Simulation summary

Q: What does r²SCAN+rVV10 give for fcc Au(110) on top of cubic BAs(110)?
A: The shortest distance across is 2.17 Å and the interface dipole is -0.01 eV.

Task: estimate the r2SCAN result for the interface between crystalline Cu and a-HfO2, with 2 O/nm² at the interface (remark: a learned potential made the glass; this method failed its lab check).
Answer: effective work function 5.262 eV